{"formula": "monoclinic SnGeSeS", "sg": "P21/m, No. 11", "xc": "evGW0", "calculated band gap E_g [eV]": 1.51}
{"formula": "rhombohedral Be2Al8SiO16", "sg": "R3m, No. 160", "xc": "HSE06", "calculated band gap E_g [eV]": 6.99}
{"formula": "NaSm3SiS7", "sg": "P63", "xc": "HSE06", "remark": "4f levels left out", "calculated band gap E_g [eV]": 2.90}
{"formula": "orthorhombic La2SiP2O2", "sg": "Ibam, No. 72", "xc": "HSE06", "calculated band gap E_g [eV]": 1.51}